{"compound": "beta′-Mg9Si5", "method": "LDA", "remark": "doubtful: it includes the strain energy of another functional's geometry", "formation energy per atom [eV atom⁻¹]": -0.14}
{"compound": "CsYMnBr6", "space_group": "P312", "system": "(11-20) surface, 7.0 Å film", "method": "HISS", "magnetization M [μB per atom]": 0.56}
{"compound": "tetragonal Ba2Au4AlGe3", "space_group": "P-4m2", "system": "neutral Ba self-interstitial, 30-site supercell", "method": "HSE06", "density of electronic states g(E) within roughly 0.4 eV on either side of the Fermi level [states/eV per atom]": 0.362}
{"compound": "monoclinic MgSn3Zn4O8", "space_group": "Pm", "system": "N substitutional on O (site 8 of 8), 1 of 16 replaced", "method": "B3PW91", "computed energy separation between the highest filled and lowest empty states [eV]": 1.628, "net μ_spin per cell [μB]": 1, "maximum site-projected spin moment [μB]": 0.311}
{"compound": "U3O8", "space_group": "Cmmm", "system": "(100) surface, 10.4 Å film", "method": "PBEsol", "magnetization M [μB per atom]": 0.18}
{"compound": "rhombohedral MgLa2CoO6", "space_group": "R-3", "system": "Ir substitutional on Co, 1 of 4 replaced", "method": "PBEsol", "density of electronic states g(E) within roughly 0.4 eV on either side of the Fermi level [states/eV per atom]": 0.422, "spin polarization near EF [%]": -63.23, "net μ_spin per cell [μB]": 4, "maximum site-projected spin moment [μB]": 0.868}
{"compound": "tetragonal WAl3", "space_group": "I4/mmm", "method": "EAM (force field)", "V/N [Å³ per atom]": 16.8}
{"compound": "monoclinic Ti4CoNi3Si4", "space_group": "Pm", "method": "r2SCAN", "V/N [Å³ per atom]": 12.9}
{"compound": "C15 ZrMo2", "system": "W substitutional on Mo, doped with 25% tungsten", "method": "LAK", "density of electronic states g(E) within roughly 0.4 eV on either side of the Fermi level [states/eV per atom]": 0.513}
{"compound": "orthorhombic ordered BaLaSb0.25As0.75", "space_group": "Amm2", "method": "r²SCAN+SOC", "formation energy per atom [eV atom⁻¹]": -1.10}
{"compound": "hexagonal HfZr2(10-10) slab", "space_group": "P6/mmm", "system": "8.6 Å thin film", "method": "BLYP", "work function Φ [eV]": 3.08}
{"compound": "Hf5CN4", "space_group": "I4/mmm", "system": "(001) surface, 11.3 Å film", "method": "N12", "work function Φ [eV]": 1.82}
{"compound": "monoclinic MgPd4Sb", "space_group": "C2/m", "system": "neutral Sb on the Pd site (next to 2 Mg, 7 Pd and 3 Sb), 36-site supercell, all Δμ = 0 relative to the elemental phases", "method": "HSE06", "remark": "doubtful: it includes the strain energy of another functional's geometry", "E_f [eV]": 0.76}
{"compound": "6H-zinc monosulfide", "system": "Sb substitutional on S (site 1 of 3), 1 of 24 replaced", "method": "r²SCAN+D3(BJ)-ATM", "remark": "doubtful: the moment doesn't fit the electron count, so bands are partly filled on this k-mesh", "net μ_spin per cell [μB]": 0.778, "maximum site-projected spin moment [μB]": 0.207}
{"compound": "monoclinic Zn3SSe2(010) slab", "space_group": "Cc", "system": "17.6 Å thin film", "method": "HISS", "computed energy band gap [eV]": 3.27}
{"compound": "AgSn2As3", "space_group": "Cc", "method": "PBEsol", "polycrystalline shear modulus in the Voigt-Reuss-Hill approximation [GPa]": 19.64, "VRH-averaged elastic modulus E [GPa]": 52.81, "Voigt-Reuss-Hill Poisson ratio ν_VRH": 0.344, "longitudinal wave velocity of the polycrystalline aggregate [km s⁻¹]": 3.787, "aggregate shear-wave velocity VS [km s⁻¹]": 1.844, "ΘD (elastic) [K]": 204.8}
{"compound": "Mn2SeSO8", "space_group": "Amm2", "method": "PBEsol0", "magnetization M [μB per atom]": 0.83}
{"compound": "orthorhombic LaYPt2(010) slab", "space_group": "Amm2", "system": "11.5 Å thin film", "method": "MS-B86bl", "remark": "doubtful: it includes the strain energy of another functional's geometry", "surface energy per unit area [J m-2]": 1.17}
{"compound": "tetragonal VPd2Zn(110) slab", "space_group": "P4/mmm", "system": "5.8 Å thin film", "method": "PBEsol", "work function Φ [eV]": 4.63}
{"compound": "tetragonal Cs2MnCl4Br2", "space_group": "I4/mmm", "method": "HSE06", "magnetization M [μB per atom]": 0.33}
{"compound": "monoclinic Ni3Si4(001) slab", "space_group": "C2/m", "system": "9.0 Å thin film", "method": "r2SCAN", "average distance from each atom to its closest neighbor [angstrom]": 2.261, "separation of the film's two opposite outermost atomic planes [angstrom]": 7.351, "minimum distance between any two atoms [angstrom]": 2.203}
{"compound": "Y2ZrO5", "space_group": "C2/c", "method": "HSE06", "unit-cell parameter a [angstrom]": 11.72, "cell parameter along the b axis [angstrom]": 5.506, "c lattice constant [angstrom]": 7.654}
{"compound": "tetragonal Mg2YPt9", "space_group": "P4/mmm", "system": "In substitutional on Mg, 1 of 4 replaced", "method": "TM", "remark": "doubtful: it includes the strain energy of another functional's geometry", "substitution energy E_sub [eV]": 0.41}
{"compound": "tetragonal WCo2Pt", "space_group": "I-4m2", "method": "SevenNet-l3i5 (machine-learned potential)", "min. optical phonon freq. at Γ (imag. as negative) [cm^-1]": 63.33}
{"compound": "monoclinic Ti5ZnGa2", "space_group": "C2/m", "system": "Hg substitutional on Zn, 1 of 4 replaced", "method": "HSE06", "density of electronic states g(E) within roughly 0.4 eV on either side of the Fermi level [states/eV per atom]": 0.649}
{"compound": "trigonal NiZn2Al6", "space_group": "P31m", "system": "neutral Ni on the Al site (4-fold site), 27-site supercell, all Δμ = 0 relative to the elemental phases", "method": "MACE-MPA-0 (machine-learned potential)", "E_f [eV]": -0.44}
{"compound": "monoclinic Mg3CdZn2Te3S3", "space_group": "Pm", "method": "MACE-MPA-0 (machine-learned potential)", "formation energy per atom [eV atom⁻¹]": -0.84}
{"compound": "RuAl6Si2", "space_group": "P31m", "method": "r2SCAN", "unit-cell parameter a [angstrom]": 6.736, "c lattice constant [angstrom]": 3.609}
{"compound": "trigonal SrRu2O6", "space_group": "P-31m", "system": "In substitutional on Ru, doped with 16.7% indium", "method": "vdW-DF2", "remark": "doubtful: the moment doesn't fit the electron count, so bands are partly filled on this k-mesh", "net μ_spin per cell [μB]": 0.818, "maximum site-projected spin moment [μB]": 0.200}
{"compound": "TiRuP", "space_group": "P31m", "system": "As substituting for P (next to 6 Ru and 3 Ti), 1 in 9", "method": "r2SCAN", "density of electronic states g(E) within roughly 0.4 eV on either side of the Fermi level [states/eV per atom]": 0.601}
{"compound": "trigonal ordered Mg0.25Cd0.5Hg0.25Te", "space_group": "P3m1", "system": "neutral Te vacancy (next to 1 Hg and 3 Mg), 32-site supercell, all Δμ = 0 relative to the elemental phases", "method": "PBEsol", "E_f [eV]": 2.21}
{"compound": "orthorhombic WPt2(001) slab", "space_group": "Cmcm", "system": "4.5 Å thin film", "method": "WC", "density of electronic states g(E) within roughly 0.2 eV on either side of the Fermi level [states/eV per atom]": 0.859}